Simulation summary

| formula | space group | functional | shear modulus [GPa] | Young's modulus [GPa] |
|---|---|---|---|---|
| Ga2Te5 | I4/m | r2SCAN+rVV10 | 21 | 49 |
| orthorhombic LiTiO2 | Imma | r²SCAN | 119 | 292 |